First-principles data

With r2SCAN+rVV10, we obtain for a substitutional Sn dopant in trigonal tellurium (P3121) a number of unpaired spins in charge state -1 of 1, a number of unpaired spins in charge state -2 of 0.0 and a Sn site-projected magnetic moment inside the PAW augmentation sphere, defect charge -1 of 0.07 Bohr magnetons.